Simulation summary

amorphous TiO2 with 4.1 OH/nm², reaction [C5H7O2]* + TiCl4 → Cl* + [C5H7O2]TiCl3* at a full inhibitor layer of acetylacetone (enol) (bound by Hacac + OH* → C5H7O2* + H2O; 2.0 per nm²), less one molecule per cell,, slab cell with a surface area of 1.46 nm²
functional: HSE06-D3(BJ)//r²SCAN+rVV10
remark: not checked against measurements; one patch of a glass that a learned potential made
reaction energy from the separated reactants to the adsorbed products: -0.72 eV

amorphous HfO2 with 6.7 OH/nm², reaction CoCp(CO)2 → Co(CO)2* + C5H5* (CoCp(CO)2 = dicarbonyl(cyclopentadienyl)cobalt), slab cell with a surface area of 1.19 nm²
functional: r²SCAN+rVV10
remark: not checked against measurements; one patch of a glass that a learned potential made
reaction energy from the separated reactants to the adsorbed products: 0.53 eV

clean Ru(0001) surface, reaction [C6H15O3Si]* + HfCp2Me2 → Me* + [C6H15O3Si]Hf(C5H5)2Me* (HfCp2Me2 = bis(cyclopentadienyl)dimethylhafnium) at a full inhibitor layer of trimethoxy(propyl)silane (bound by Si(nPr)(OMe)3 → SiC6H15O3* + ½ H2; 1.9 per nm²), less one molecule per cell,, slab cell with a surface area of 1.57 nm²
functional: rev-vdW-DF2//r²SCAN+rVV10
remark: not checked against measurements
reaction energy from the separated reactants to the adsorbed products: -0.37 eV

clean W(110) surface, reaction MoCl5 → MoCl4* + Cl* at a full inhibitor layer of benzoic acid (bound by PhCOOH → C7H5O2* + ½ H2; 2.0 per nm²), less one molecule per cell,, slab cell with a surface area of 1.48 nm²
functional: optB88-vdW//r²SCAN+rVV10
remark: not checked against measurements
reaction energy from the separated reactants to the adsorbed products: -6.34 eV

amorphous SiO2 with 4.1 OH/nm², reaction [C6H5O]* + Ru(tmm)(CO)3 → [C6H5O]Ru(tmm)(CO)2* + CO (Ru(tmm)(CO)3 = tricarbonyl(trimethylenemethane)ruthenium) at a full inhibitor layer of phenol (bound by phenol + OH* → C6H5O* + H2O; 4.1 per nm²), less one molecule per cell,, slab cell with a surface area of 1.45 nm²
functional: ωB97M-V//r²SCAN+rVV10
remark: not checked against measurements; one patch of a glass that a learned potential made; the slab has a lower form
reaction energy from the separated reactants to the adsorbed products: 1.25 eV
ΔE, separated reactants → separated products: 1.43 eV

clean (100)-oriented TiN surface, reaction RuCpEt(CO)2 → Ru(C5H5)Et(CO)* + CO* (RuCpEt(CO)2 = dicarbonyl(cyclopentadienyl)(ethyl)ruthenium) at a full inhibitor layer of acetylacetone (enol) (bound by Hacac → C5H7O2* + ½ H2; 3.4 per nm²), less one molecule per cell,, slab cell with a surface area of 1.78 nm²
functional: rev-vdW-DF2//r²SCAN+rVV10
remark: not checked against measurements; its electronic state is in doubt
reaction energy from the separated reactants to the adsorbed products: 0.95 eV

Si(100)-(2×1), with one H on each dimer atom, carrying the product of Mo(PhEt)2 → Mo(PhEt)* + PhEt (with further changes of bonds), reaction MoH2(PhEt)* + H2 → MoH2(H2)* + PhEt, slab cell with a surface area of 1.18 nm²
functional: r²SCAN+rVV10
remark: not checked against measurements; a structure isn't fully relaxed; the precursor's own reaction is doubtful
ΔE, separated reactants → separated products: 2.79 eV

β-phase Si3N4 (0001) facet with areal densities [Cl] = 6.0 nm⁻² and [NH] = 6.0 nm⁻², reaction HfCl4 → HfCl4 (which only trades Cl with the surface, and is left with no bond to it), slab cell with a surface area of 1.50 nm²
functional: r²SCAN+rVV10
remark: not checked against measurements; a product has no bond to the surface, and might desorb
reaction energy from the separated reactants to the adsorbed products: -0.32 eV

clean Mo(110) surface, reaction HfCp2Me2 → C12H15Hf* + H* (by C-H scission; HfCp2Me2 = bis(cyclopentadienyl)dimethylhafnium), slab cell with a surface area of 1.12 nm²
functional: RPBE//r²SCAN+rVV10
remark: not checked against measurements; other bonds change too
reaction energy from the separated reactants to the adsorbed products: -0.68 eV

bare Cu(111), reaction Co(CO)3(NO) → Co(CO)2(NO)* + CO* at a full inhibitor layer of aniline (bound by aniline → C6H6N* + ½ H2; 5.4 per nm²), 1.48 nm² cell
functional: r²SCAN+rVV10
remark: not checked against measurements; a surface atom is drawn up, over an unknown barrier
reaction energy from the separated reactants to the adsorbed products: 2.13 eV

amorphous MoO3 with 4.1 OH/nm² (model of the native oxide on Mo), reaction Ru(EtCp)2 → C14H17Ru* + H* (by C-H scission; Ru(EtCp)2 = bis(ethylcyclopentadienyl)ruthenium) at a full inhibitor layer of aniline (bound by aniline + OH* → C6H6N* + H2O; 2.7 per nm²), less one molecule per cell,, slab cell with a surface area of 1.46 nm²
functional: optB88-vdW//r²SCAN+rVV10
remark: not checked against measurements; a structure isn't fully relaxed; its electronic state is in doubt; one patch of a glass that a learned potential made
reaction energy from the separated reactants to the adsorbed products: -0.43 eV

clean Pt(111) surface, reaction [C2H3O2]* + MoO2Cl2 → Cl* + [C2H3O2]MoO2Cl* at a full inhibitor layer of acetic acid (bound by AcOH → C2H3O2* + ½ H2; 7.2 per nm²), slab cell with a surface area of 1.67 nm²
functional: rev-vdW-DF2//r²SCAN+rVV10
remark: not checked against measurements; a product has no bond to the surface, and might desorb
reaction energy from the separated reactants to the adsorbed products: -0.45 eV

bare WC(0001) with an outermost W layer, reaction MoCl5 → MoCl4* + Cl* at a full inhibitor layer of (dimethylamino)trimethylsilane (bound by SiMe3(NMe2) → SiC4H12N* + CH3*; 1.1 per nm²), slab cell with a surface area of 0.88 nm²
functional: r²SCAN+rVV10
remark: not checked against measurements; other bonds change too
reaction energy from the separated reactants to the adsorbed products: -4.84 eV

hydroxylated monoclinic ZrO2(-111), with 4.5 bridging OH per nm², carrying the product of O-H* + MoCp2H2 → O-MoH2(C5H5)* + CpH, reaction MoH2(C5H5)* + H2 → MoH3* + CpH, slab cell with a surface area of 1.33 nm²
functional: HSE06-D3(BJ)//r²SCAN+rVV10
remark: not checked against measurements
reaction energy from the separated reactants to the adsorbed products: 0.13 eV

wz-CoO(0001) with 5.7 bridging OH nm⁻², as a model of the native oxide on cobalt, reaction MoO2Cl2 → MoO2Cl* + Cl* at a full inhibitor layer of acetylacetone (enol) (bound by Hacac + OH* → C5H7O2* + H2O; 2.8 per nm²), less one molecule per cell,, slab cell with a surface area of 1.40 nm²
functional: HSE06-D3(BJ)//r²SCAN+rVV10
remark: not checked against measurements
reaction energy from the separated reactants to the adsorbed products: -3.01 eV

2×1 reconstruction of the Si0.5Ge0.5 (100) surface terminated with one hydrogen per dimerized atom, reaction Si-H* + MoCl5 → Si-Cl* + MoHCl4, slab cell with a surface area of 1.22 nm²
functional: rev-vdW-DF2//r²SCAN+rVV10
remark: not checked against measurements; one random arrangement of the alloy
reaction energy from the separated reactants to the adsorbed products: -0.68 eV
ΔE, separated reactants → separated products: -0.16 eV
energy cost of desorbing the volatile by-product: 0.53 eV